According to HISS + one-dimensional multiphonon theory with HSE06 coupling, a B–Mg defect pair (B(C)–Mg(Si)) in 4H-silicon carbide (on the quasi-cubic site of C and the quasi-cubic site of Si, net spin 2 μB at charge +1 and 1 μB at charge 0, in a metastable form at charge 0) (remark: one charge is never the lowest (negative U); from an extrapolated curve; other routes probably dominate; such values missed their lab check badly, and real capture can be far faster) has a direct multiphonon electron capture cross-section at 300 K, charge state +1 of 5.8e-17 cm².